Q: What does PET-OMat-S+D3(BJ) (machine-learned potential) give for trigonal Sn2MgI3Br3 (P31m, trigonal) (1 + 1 superlattice)?
A: The E_f is -1.08 eV per atom.

Q: What does SCAN give for trigonal ordered Ta0.5Nb0.5SSe (P3m1, trigonal) (2 + 2 superlattice)?
A: The computed energy gap is 0.00 eV.

Q: What does DFT-PBEsol give for orthorhombic ordered Ta1.5Nb1.5CN2 (Pmm2, orthorhombic) (1 + 1 superlattice)?
A: The E_f is -1.02 eV per atom.

Task: estimate the PET-OMAD-S+D3(BJ) (machine-learned potential) result for triclinic ordered Mg0.5Zn0.5SiS3 (P1, triclinic) (1 + 1 superlattice).
Answer: atomic volume 20.1 A^3/atom

Task: estimate the MACE-MPA-0 (machine-learned potential) result for Fe4Sb2TeSe (P-6m2) (1 + 1 superlattice).
Answer: atomic volume 17.1 A^3/atom

Q: What does DFT-r2SCAN give for orthorhombic ordered AgAl0.5In0.5Te2 (P2221, orthorhombic) (2 + 2 superlattice)?
A: The computed energy gap is 1.04 eV.

Q: What does DFT (LDA) give for a 2D form of TiSeTe (two layers, parallel, Se over Se)?
A: The density of states N(E) averaged over approximately EF ± 0.2 eV is 0.433 states/eV per atom and the interlayer binding energy of the bilayer is 0.275 J/m2.

Task: estimate the DFT-PBE result for orthorhombic CrVS4 (P2221, orthorhombic) (2 + 2 superlattice) (remark: doubtful: the average over energy may be far from the value at the Fermi level itself, and can even change the other way).
Answer: density of states N(E) averaged over approximately EF ± 0.4 eV 0.414 states/eV per atom and spin polarisation in the vicinity of the Fermi level 87.06 %

Task: estimate the r2SCAN+D3(BJ) result for a 2D form of SnS2 (two layers, turned 180°, S over S).
Answer: interlayer binding energy of the bilayer 0.162 J/m2

Task: estimate the SCAN result for tetragonal AgAl (P4/nmm, tetragonal).
Answer: density of states N(E) averaged over approximately EF ± 0.4 eV 0.234 states/eV per atom

Task: estimate the HSE06@PBE result for a 2D form of WS2 (two layers, turned 180°, S over S).
Answer: IP 5.72 eV

Task: estimate the PBE+D3(BJ) result for a 2D form of HfSe2 (two layers, turned 180°, Se over Hf).
Answer: a-axis length 3.634 Å, average distance from each atom to its closest neighbor 2.691 Å, z_max − z_min of the atomic positions 9.808 Å and interlayer separation d (center to center) 6.436 Å

Q: What does DFT-PBE give for rhombohedral BiNbLi2O6 (R32, rhombohedral) (2 + 2 superlattice)?
A: The E_f is -1.86 eV per atom.

Q: What does DFT-PBEsol give for Sn2Pb2Se2TeS (P4/mmm) (1 + 1 superlattice) (remark: doubtful: the gap is so narrow that the bands may be crossed or inverted)?
A: The computed energy gap is 0.13 eV.

Q: What does MACE-MPA-0 (machine-learned potential) give for monoclinic ordered TiTa0.5Nb0.5Mo2 (P21/m, monoclinic) (2 + 2 superlattice)?
A: The atomic volume is 16.4 A^3/atom.

Q: What does DFT-PBE give for MgCu2-type Ni2Y?
A: The density of states N(E) averaged over approximately EF ± 0.4 eV is 0.662 states/eV per atom.